Computed values

Calculations on a neutral vacant oxygen site (Va_O) (2-fold site) in Bi2 Ca1 O6 Zr1 in No. 146 (30-atom cell, from the pure elements) with SevenNet-l3i5 (machine-learned potential) yield a formation energy of 4.63 eV.
Calculations on a neutral sulfur-on-selenium antisite defect (S_Se) (next to 4 Zn) in Mg2 S3 Se3 Zn4 in No. 8 (48-atom cell, from the pure elements) with DFT (LDA) (remark: doubtful: it includes the strain energy of another functional's geometry) yield a formation energy of -0.31 eV.
Calculations on a neutral hydrogen interstitial (H_i) in Ga1 Sn2 Ti6 in No. 157 (27-atom cell, from the pure elements) with SCAN+rVV10 (remark: doubtful: it includes the strain energy of another functional's geometry) yield a formation energy of -0.74 eV.
With DFT (LDA), we obtain for a neutral H interstitial in Na2NiPbO4 in P2/m (32-atom cell, from the pure elements) (remark: doubtful: it includes the strain energy of another functional's geometry) a formation energy of -0.20 eV.
With vdW-DF3-opt2, we obtain for a neutral vacant vanadium site (Va_V) in Mo1 V4 Zr1 in No. 216 (24-atom cell, from the pure elements) (remark: doubtful: it includes the strain energy of another functional's geometry) a formation energy of 2.51 eV.
With PET-MAD-S 1.6 (machine-learned potential), we obtain for a neutral vacant carbon site (Va_C) (site 2 of 4) in C8 Mo1 Nb1 Zr6 in No. 12 (48-atom cell, from the pure elements) a formation energy of 0.94 eV.
Calculations on a neutral As vacancy (next to 2 Al and 2 In) in In3Al2P2As3 in Imm2 (30-atom cell, from the pure elements) with WC (remark: doubtful: it includes the strain energy of another functional's geometry) yield a formation energy of 3.00 eV.
With OFR2, we obtain for a neutral Si vacancy in Sr2CuSi in R3m (28-atom cell, from the pure elements) (remark: doubtful: it includes the strain energy of another functional's geometry) a formation energy of 1.92 eV.
With DFT-PBEsol, we obtain for a neutral oxygen interstitial (O_i) in Cl6 Cs2 Li1 Rh1 in No. 164 (30-atom cell, from the pure elements) a formation energy of 0.50 eV.
With r²SCAN+D3(BJ)-ATM, we obtain for a neutral vacant mercury site (Va_Hg) (site 1 of 2) in Cd5 Hg2 Se7 in No. 1 (28-atom cell, from the pure elements) a formation energy of 2.63 eV.
With PET-OMAD-S (machine-learned potential), we obtain for a neutral vacant sulfur site (Va_S) (site 7 of 8) in Nb3 S8 W1 in No. 8 (36-atom cell, from the pure elements) (remark: doubtful: it includes the strain energy of another functional's geometry) a formation energy of 2.77 eV.
Calculations on a neutral oxygen interstitial (O_i) in Ag1 Fe1 O8 S2 in No. 12 (36-atom cell, from the pure elements) with DFT-PBEsol (remark: not the ground state) yield a formation energy of 1.76 eV.